Simulation summary

Compound, Space group, Functional, Energy above hull [meV/atom], Cohesive energy [eV/atom], Density [g/cm³], Formation energy with spin-orbit coupling [eV/atom]
Bi2OF4, C2/c, r2SCAN+rVV10, 0.0, 4.04, 8.85, -2.246